Simulation summary

We ran r2SCANh on triclinic Sr16Ag2Zr3Ti11O48 [P1, no. 1] and found that its calculated energy gap is 1.63 eV.
When Zn2Al [P-3m1] is calculated with PBEsol, the calculated energy gap is 0.00 eV.